Simulation summary

Within PBEsol, magnesium telluride (MgTe) in No. 216 (uniaxially strained by +0.8% along [001]) (remark: without LO-TO splitting) is found to have a maximum zone-center phonon frequency (no LO-TO splitting) of 240 cm-1. As measured, unstrained MgTe (phase not stated) has a zone-centre TO phonon of 235 cm⁻¹ (300 K, Raman spectroscopy).